Simulation summary

t-Hf0.5Zr0.5O2 (112) slab in vacuum (P42/nmc, 8 cation layers), hkl relative to a 3.6 Å × 3.6 Å × 5.2 Å cell, alternating Hf and Zr cation planes, each surface covered with 3 H2O per 37 Å² cell; PBEsol on r2SCAN+rVV10 geometries (remark: not checked against measurements; it may have no barrier to the lower form; some molecules are loosely bound and turn easily; sensitive to the arrangement of H; only metastable); absolute vacuum-level difference between the two surfaces: 0.01 eV
t-ZrO2 (110) slab in vacuum (P42/nmc, 6 cation layers), Miller indices referred to a 3.6 × 3.6 × 5.2 Å cell, 4 H2O adsorbed per 26 Å² surface cell on each side; LDA on r2SCAN+rVV10 geometries (remark: not checked against measurements; some molecules are loosely bound and turn easily; sensitive to the arrangement of H); absolute vacuum-level difference between the two surfaces: 0.00 eV
m-HfO2 (001) slab in vacuum (P21/c, 6 cation layers), after replacement of 1 O with 1 NH per 26 Å² on each of the two surfaces; r2SCAN on r2SCAN+rVV10 geometries (remark: not checked against measurements; sensitive to the arrangement of H); absolute vacuum-level difference between the two surfaces: 0.00 eV